Sc2MgMo (Pmmm) by r2SCAN => DOS(EF) 1.07 per eV per atom
Sc3Rh5B2 (P4/mbm) by r2SCAN => DOS(EF) 0.36 per eV per atom